Bi4ScSe7 (#164) was studied in vdW-DF3-opt1, where its average DOS within approximately ±0.4 eV of the Fermi level equals 0.488 states/eV per atom. Within HSE06 hybrid DFT, ordered CdS0.2Se0.2Te0.6 (#160) (under biaxial strain of +4.5% in the (0001) plane, other dimensions fixed) is found to have a computed bandgap of 0.98 eV. LaCsTe2 (#194) was studied in PBEsol+SOC, where its mh* (harmonic average over directions) equals 0.568 m₀. Within rVV10, C6H5IN2 (#2) is found to have an E_f of -0.07 eV per atom. Mg2Cd2S3Se (C2) was studied in MN12-SX, where its mh* (harmonic average over directions) equals 0.622 m₀. Within r²SCAN+rVV10, gallium dibromide (#12) (at a pressure of 1.5 GPa) is found to have a maximum first-shell bond length around bromine of 2.462 Å and a volumetric strain of -7.739 %. TiMnSb2 (#164) (spin spiral with a rotation angle of 120°) was studied in r2SCAN meta-GGA, where its magnetic moment equals 0.00 μ_B/atom. Within DFT (PBEsol), Co4TiGe3 (#139) (under biaxial strain of +1.2% in the (001) plane) is found to have an average DOS within approximately ±0.2 eV of the Fermi level of 0.866 states/eV per atom, a spin polarization P close to the Fermi level of -43.79 %, a largest single-site spin moment (m_max) of 0.702 Bohr magnetons, an E(ε) − E(0) of 2.137 meV atom⁻¹ and an average in-plane stress (tensile positive) of 2.509 GPa.